DFT results

Formula	Space group	System	Method	Result
Cu3VS3	R-3	-	a learned potential, on a structure that the potential relaxed and DFT didn't	volume after relaxation with a machine-learning interatomic potential instead of DFT 15.43 Å^3/atom; energy of formation ΔEf from a machine-learned interatomic potential at the geometry optimized with that potential rather than DFT -0.489 eV/atom; ΔE_MLIP vs. competing phases (MLIP-relaxed, not DFT-relaxed) 109 meV per atom
YMoB4	Pbam	-	r2SCAN+rVV10	volumetric mass density 5.99 g cm⁻³; energy above the lowest-energy combination of other phases -42 meV per atom; cohesive energy (E_coh) 6.61 eV/atom
chalcopyrite copper aluminium diselenide	I-42d	point defect v_{Se}	the study of a defect (r2SCAN+rVV10, against HSE06's band edges)	ΔHf of the defect at EF = E_VBM + Eg/2 in its most favorable growth limit 2.40 eV
Bi2IrVTe6	P21/c	-	r2SCAN+rVV10	volumetric mass density 8.20 g cm⁻³; energy above the lowest-energy combination of other phases 75 meV per atom; cohesive energy (E_coh) 3.56 eV/atom
Co4GaGe3	R3	-	r2SCAN	calculated band gap 0.00 eV
Ba2AsI	R-3m	-	HSE06	calculated smallest direct gap 1.88 eV
NaGaCr4S8	F-43m	-	r2SCAN	mean atomic volume 18.9 Å^3/atom
CdBr2Cl3	P1	-	r2SCAN+rVV10	magnetic moment per atom 0.00 μB/atom